Within rigid-ion Morse (force field), monoclinic TiZrMg$_{2}$O$_{6}$ [No. 14] is found to have a shear modulus (Hill average) of 98.80 GPa, a Young's modulus (Hill average) of 250.4 GPa, a highest zone-centre vibration of the computed cell of 848.0 cm⁻¹, a Poisson's ratio (Hill average) of 0.267, a longitudinal speed of sound in a polycrystal of 8.448 km/s and a transverse speed of sound in a polycrystal of 4.763 km/s.
Within HSE06+D3(BJ), rhombohedral SbP$_{3}$ [No. 160] is found to have a computed band gap of 0.00 eV.